We ran DFT-r2SCAN on gugiaite (Ca2BeSi2O7) and found that its calculated gap's slope with the logarithm of the volume is -4.26 eV, its gap's slope with pressure is 36.5 meV per GPa and its calculated least direct gap's slope with the logarithm of the volume is -4.63 eV.